Calculated properties

At the r2SCAN meta-GGA level, LiTiO2 (space group Imma, orthorhombic) shows a crystal density of 4.14 g cm⁻³, an E_compound − E_competing phases of 11 meV/atom, an E_coh of 5.85 eV atom⁻¹ and a DOS at EF of 0.23 per eV per atom. As measured, LiTiO2 (Fm-3m) has a density of 3.8 g/cm³ (powder, cubic, disordered Li and Ti).
According to r2SCAN meta-GGA, RbCeHgO3 (space group Imm2) has a V/N of 19.0 Å³ per atom.
At the DFT (PBEsol) level, the (102) surface of YFe2Ge2 (space group I4/mmm) shows an E_vac − EF of 3.83 eV.
At the HSE06 hybrid DFT level, manganese difluoride (space group Fd-3m, cubic) shows a maximum atomic magnetic moment μ_max of 4.09 Bohr magnetons, a spontaneous magnetization of 0.00 T and an energy of the lowest non-ferromagnetic order relative to the ferromagnetic state of -34.7 meV per magnetic atom. In experiments on MnF2 (rutile, P42/mnm), the ordered moment is 5 μB (for Mn).
According to r2SCAN meta-GGA, kappa-aluminum oxide has a formation energy from the elements of -3.28 eV atom⁻¹. When it is measured, the formation enthalpy is -397 kcal/mol (κ, 298 K).
At the r2SCAN+U level, Na2Mn2Si2O7 (space group P2_1/c, monoclinic) shows a net magnetic moment per magnetic atom with unconstrained spin directions of 0.00 Bohr magnetons.
According to r2SCAN meta-GGA, PdSnGe (space group C2/m, monoclinic) has a magnetic moment of 0.00 μB per atom.
At the r2SCAN meta-GGA level, AlRuVO5 (space group P2_1/c, monoclinic) shows a V/N of 9.5 Å³ per atom.
At the r2SCAN meta-GGA level, aluminium titanate (space group C2/c, monoclinic) (no spin) shows a crystal density of 4.11 g cm⁻³ and an E_coh of 6.55 eV atom⁻¹. When Al2TiO5 (Cmcm) is measured, the density is 3.7 g/cm³.
According to r2SCAN meta-GGA, Sr2TaP2 (space group Ibam, orthorhombic) has a magnetic moment of 0.00 μB per atom.
At the r2SCAN meta-GGA level, Na2NiCoO4 (space group Imma, orthorhombic) shows a crystal density of 5.05 g cm⁻³, an E_compound − E_competing phases of 38 meV/atom and an E_coh of 4.32 eV atom⁻¹.
According to r2SCAN+rVV10, BeAl2Sn2N4 (space group Pmc2_1, orthorhombic) has a calculated bandgap energy of 0.00 eV.